Calculated properties

When a Li(i)-C(Si) pair in α-quartz silicon dioxide (charge 0, spin 1/2, about C1 symmetry, nucleus: O with 1 C at 1.32 Å and 1 Si at 1.61 Å, 1.32 Å from the atom with the most spin) is calculated with HSE, the net p spin on the atom (in its PAW sphere) is 0.062 electrons. When a shorted capacitor of wurtzite Al0.67Sc0.33N (0001) on Ti-ended TiN(111) and under W(110) (8 cation planes thick, ordered alloy with zigzag chains of the rarer cation, rock-salt TiN and bcc W strained to fit the film, abrupt single-domain model, polarized toward the top interface, at the interface that the polarization points away from) is calculated with r²SCAN+rVV10 (remark: not checked against measurements; the bottom electrode is strained by up to 5.6%), the areal density of contacts from the film's N to the electrode's Ti is 25.3 per nm², the shortest length of contacts from the film's N to the electrode's Ti is 2.22 Å, the mean length of contacts from the film's N to the electrode's Ti is 2.30 Å, the areal density of contacts from the film's Al to the electrode's Ti is 14.5 per nm², the shortest length of contacts from the film's Al to the electrode's Ti is 2.63 Å and the mean length of contacts from the film's Al to the electrode's Ti is 2.87 Å. We ran one-shot HSE06 on r²SCAN+rVV10 orbitals and geometries on an m-Hf0.5Zr0.5O2 (010) slab in vacuum (P21/c, 6 cation layers) (ordering: alternating Hf/Zr planes, surface substitution: O → 2 F, substitutions per face per cell: 2, cell area: 27 Å²) (remark: this method missed its lab check; the k-mesh can miss a band edge) and found that its ionisation energy (from the bulk band edge, face with the higher vacuum level) is 9.78 eV and its ionisation energy (from the bulk band edge, face with the lower vacuum level) is 8.95 eV. We ran HSE06 ΔSCF on r²SCAN geometries on an In atom (neighbours O at 2.09, 2.14, 2.19 and 2.30 Å; H at 1.75 Å; nearest metal Zn at 3.22 Å; 1.75 Å from the defect) at an O vacancy holding two H (charge 0; as two H on metals; the missing O was bonded to 3 In; nearest metals In at 2.0 Å, In at 2.3 Å, In at 2.5 Å, Zn at 2.9 Å and In at 3.4 Å) in amorphous indium zinc oxide with an atomic In:Zn ratio of 5:1 (remark: not checked against measurements; a learned potential made the glass) and found that its core-level In 3d binding-energy shift (relative to its element's mean in the defect-free film) is 0.14 eV. We ran DD-RSH-CAM on the Ru(i) defect in ordered GeSe0.75S0.25 (P-1) (chemically ordered alloy) and found that its distance from the Ru atom to its nearest neighbour, Ge (charge +2) is 2.36 Å, its distance from the Ru atom to its nearest neighbour, Ge (charge +1) is 2.38 Å, its distance from the Ru atom to its nearest neighbour, Ge (charge 0) is 2.37 Å, its distance from the Ru atom to its nearest neighbour, S (charge -1) is 2.33 Å and its distance from the Ru atom to its nearest neighbour, S (charge -2) is 2.31 Å. When a V(Ta)-Cr(Ta) pair in alpha-tantalum metal (ground-state configuration along the migration path) is calculated with GGA-PBEsol (remark: this method missed its lab check), the lowest principal value of the elastic dipole (positive if it expands the crystal) is -18.5 eV, the middle principal value of the elastic dipole (positive if it expands the crystal) is -18.4 eV and the highest principal value of the elastic dipole (positive if it expands the crystal) is -18.4 eV. We ran r²SCAN on a single layer of SnS-type PbTe (paraelectric phase, on the ferroelectric lattice) (remark: not checked against measurements; it has no polar well) and found that its energy relative to the polar form is 0.00 meV per 4-atom cell. We ran PBE0-D4//rev-vdW-DF2 on solid Ga(CNtBu)(tBu)3 (molecular crystal, sp. gr. P21/c, Z(primitive) = 8) (remark: the same calculation in rev-vdW-DF2 missed its lab check on differences between like compounds) and found that its static sublimation energy (no vibrations) is 98.0 kJ/mol, its sublimation enthalpy at 298 K (estimated as the static energy minus 2RT) is 93.1 kJ/mol and its D4 dispersion part of the static sublimation energy is 102.8 kJ/mol. We ran r²SCAN on an In atom (bonded to 5 O; to 6 O without the defect; 2.63 Å from the defect) at an O vacancy holding two H (charge +2; as one H on metal and a hydroxyl; the missing O was bonded to 4 In; nearest metals In at 2.1 Å, In at 2.5 Å, In at 2.6 Å, In at 3.1 Å and In at 3.7 Å) in amorphous In-Ga-Zn oxide (In:Ga:Zn = 3:1:1) (remark: such values missed their lab check, which had only other elements; a learned potential made the glass) and found that its quadrupole coupling C_Q of ¹¹⁵In is 129 MHz and its field-gradient asymmetry η is 0.38. We ran PBE0-D3(BJ)/SMD//B3LYP-D4 with 12 explicit outer waters on the ligand substitution [Ni(C2H8N2)2(H2O)2]²⁺ + C2H8N2 ⇄ [Ni(C2H8N2)3]²⁺ + 2 H2O in aqueous medium (ligand, in any protonation state: ethylenediamine) (remark: the same calculation in ωB97M-V/SMD missed its lab check; the method's mean absolute error on like measurements is 3.3 log units; a structure keeps a stray imaginary mode) and found that its log10 of the binding constant at 25 °C is 4.4. We ran HSE06 ΔSCF on r²SCAN+rVV10 geometries on a surface Ti atom (bonded to 5 O and H; 1.7 Å below the adsorbate-free surface's top heavy atom) beside intact adsorbed trisilylamine on hydroxylated anatase TiO2(001), with 4.7 terminal OH per nm² (coverage 0.78 per nm²) (remark: its lab check passed, but had no case like this; the real surface's full reconstruction is left out; its calibration, in a metal, may not carry over; less sure for a transition metal in a compound) and found that its core-level Ti 2p3/2 binding energy (from the vacuum level of the adsorbate-free surface, calibrated to one measured line) is 463.70 eV. We ran rev-vdW-DF2 on CH2OH on Cp-precovered Ir(111) (1.9 Cp/nm²) (supercell area of 1.61 nm²) (remark: this method missed its lab check on clean surfaces; the layer has a lower arrangement that the search missed; the clean surface's cell may differ in width) and found that its change in adsorption energy from the clean surface (positive if weaker) is 0.16 eV. We ran LAK on r²SCAN geometries on an O atom (bonded to 3 In and 1 Ga at 1.96 to 2.44 Å) in amorphous In-Ga oxide (In:Ga = 3:1) (defect-free, quenched sample 7) (remark: such values missed their lab check; a learned potential made the glass) and found that its quadrupole coupling C_Q of ¹⁷O is -3.13 MHz. When the reaction Rh(hfac)(CO)2* + O* → Rh(CF3C(O)CC(CF3)O)(CO)2* + OH* on Rh(111) precovered with 7.6 O per nm² (1.57 nm² cell, hfac: hexafluoroacetylacetonate) is calculated with RPBE//rev-vdW-DF2 (remark: the layer rearranges into a higher form than its reference, and a lower one may exist; the layer has a lower arrangement that the search missed; the barrier may be too high, as the path starts above the reactants' lowest state; the search may have missed a lower arrangement of the layer), the activation barrier from the separately adsorbed reactants is 3.61 eV. When an extra Sb atom in hydrogenated amorphous silicon, with 10% H (charge +1, Fermi level at mid-gap, mean over cells' lowest sites) is calculated with r²SCAN+rVV10 on r²SCAN geometries (remark: not checked against measurements; a learned potential made the glass; the glass settled further in some cells), the solution energy (against bulk Sb) is -0.11 eV and the solution energy (against a free Sb atom) is -2.90 eV. When a shorted MIM capacitor with a wurtzite Al0.67Sc0.33N(0001) dielectric and Mo(110) electrodes (8 cation planes thick, ordered alloy with zigzag chains of the rarer cation, bcc Mo strained to fit the film, abrupt single-domain model, with Ru in place of the metal of the electrode's first plane at its top interface, polarized toward the top interface) is calculated with r²SCAN+rVV10 (remark: not checked against measurements; an electrode reconstructed), the out-of-plane zero-field polarization of the structure in the film's middle (counted from the layered hexagonal structure) is 108.5 μC/cm², the electric displacement field in the film's middle is 109.2 μC/cm² and the out-of-plane strain in the film's middle (relative to the bulk at the same in-plane lattice) is 0.4 %. When CF2 on the clean TiO2-terminated tetragonal SrTiO3(001) surface (coverage 0.83 per nm², reacted: split into CF (on O and Ti) and F (on Sr and Ti), 1 C-F bond opened) is calculated with ωB97M-V//r²SCAN+rVV10 (remark: not checked against measurements; the real surface's reconstruction is left out; other products may be lower), the reactive adsorption energy from the gas (negative if exothermic) is -3.48 eV. We ran HSE06 on r²SCAN+rVV10 geometries on monoclinic (P21/c) Hf0.5Zr0.5O2 with Sc on 6.25% of cation sites and H on 3.12% of anion sites (0 GPa, Hf15Zr15Sc2O62H2 quasirandom supercell, single configuration) (remark: not checked against measurements) and found that its calculated band gap (counting any defect levels) is 5.47 eV. We ran HSE06 on r²SCAN geometries on an O atom (bonded to 3 In and 1 Ga; 3.36 Å from the defect) at an O vacancy (charge 0; the missing O was bonded to 1 In and 2 Ga; nearest metals In at 1.8 Å, Ga at 1.8 Å, Ga at 3.0 Å, Ga at 3.1 Å and Ga at 3.5 Å) in amorphous In-Ga oxide (In:Ga = 1:5) (remark: such values missed their lab check; a learned potential made the glass; the sign means little, as η is near 1) and found that its quadrupole coupling C_Q of ¹⁷O is 2.28 MHz. When Al(CH3)2I adsorbed on Al/Cu-terminated η2-CuAl(001) (axes b < c < a) is calculated with detailed balance with unit sticking on RPBE//rev-vdW-DF2 (remark: the same calculation in rev-vdW-DF2 missed its lab check on binding energies), the log10 of the desorption rate constant in s⁻¹ (200 °C) is 10.7, the log10 of the desorption rate constant in s⁻¹ (300 °C) is 12.0 and the log10 of the desorption rate constant in s⁻¹ (400 °C) is 12.8. When an ordered monolayer of the thiol C12H26S (R-SH → RS* + ½ H2, R = dodecyl) on clean (110) facet of RuAl (grafting density 3.19 molecules/nm², 2 per simulation cell) is calculated with r²SCAN+rVV10 on rev-vdW-DF2 geometries (remark: this kind of calculation missed its lab check; r2SCAN+rVV10's magnetism here may be an artefact; such changes were mostly too negative), the change in work function on coating is -1.20 eV. We ran r²SCAN on HSE06 geometries on B on Al's site next to interstitial H in wurtzite AlN (P63mc) (charge 0, spin 1/2, about Cs symmetry, nucleus: Al with 4 N at 1.89 to 1.96 Å, 3.28 Å from the atom with the most spin) (remark: this charge is never the stable one; the isotropic part lacks core polarization) and found that its isotropic ²⁷Al hyperfine coupling a is 72.7 MHz and its axial ²⁷Al hyperfine coupling b (A∥ = a + 2b) is 3.30 MHz. When the recoil ejection of O from the surface of O/W(110) at a coverage of 14.2 atoms/nm² (oxygen at the very top of the slab, attached through 3 O–W bonds, recoiling perpendicularly outward, 0 K, 0.85 nm² cell) is calculated with PBEsol on r²SCAN geometries (remark: the same calculation in r2SCAN missed its lab check on differences between elements' cohesive energies), the frozen-atom removal energy (to take neutral O far away with every atom frozen) is 7.36 eV. When the reaction CHCCHCC* → CCCHCC* + H* on Al/Co-terminated CoAl(110) precovered with 5.5 AlCl per nm² (0.91 nm² cell) is calculated with r²SCAN+rVV10//rev-vdW-DF2 (remark: not checked against measurements; the energy of spin polarization is rev-vdW-DF2's; an adsorbed state may be short-lived; the slab's lower magnetic state isn't used), the reaction energy (each species adsorbed separately) is -0.47 eV.